Formula	Symmetry	Case	Functional	Remark	Result
BeGeN2	I-42d	interstitial H	r2SCAN with HSE06 band edges	further charges may be stable	trap level Et − Ev (−1/+1) 3.30 eV; trap depth Ec − Et (−1/+1) 1.16 eV
sulvanite Cu3NbTe4	P-43m	-	r2SCAN+rVV10 with HSE06 band edges	-	p-type pinning level above the valence band edge -0.18 eV; n-type doping limit (E_CBM − EF) 0.01 eV
Cu2HgSiTe2Se2	C2, monoclinic	Se monovacancy	DD-RSH-CAM	-	trap level Et − Ev (−1/0) 0.79 eV; trap depth Ec − Et (−1/0) 0.30 eV; trap level Et − Ev (−2/−1) 1.08 eV; trap depth Ec − Et (−2/−1) 0.01 eV
AlCr2Se4(1 1 0)	Fd-3m, cubic	outermost layer Se, subsurface Cr	r2SCAN meta-GGA	-	work function 5.01 eV
wurtzite ZnO	P63mc	N on O's site next to Na on Zn's site	r2SCAN meta-GGA	N_O–Na_Zn(+4) may not be converged	trap level Et − Ev (+2/+4) -0.42 eV
LuTiSi	P4/nmm	(101) surface, ending in half a plane of Si over Ti	r2SCAN meta-GGA	-	surface relaxation Δz of the outer Si atoms (relative to the slab center, outward positive) -0.15 Å
AgBi4F13	I-4	interstitial Bi, in the growth that favours it most	r2SCAN with HSE06 band edges	further charges may be stable	defect formation energy at the valence band maximum (q = -3) 17.62 eV
EuAuAs(0001)	P63/mmc, hexagonal	outermost layer half a layer of Eu, subsurface AuAs	r2SCAN meta-GGA	-	half the trace of the surface stress tensor (tensile positive) -0.1 N/m